Calculated properties

When VCo in Pm-3m is calculated with r2SCAN meta-GGA, the magnetic energy difference ΔE = E<sub>other</sub> − E<sub>FM</sub> (lowest-energy other order) is 78 meV per magnetic atom.
When Ni<sub>3</sub>Pd<sub>7</sub> in C2/m is calculated with r2SCAN meta-GGA, the magnetic energy difference ΔE = E<sub>other</sub> − E<sub>FM</sub> (lowest-energy other order) is 41.4 meV per magnetic atom.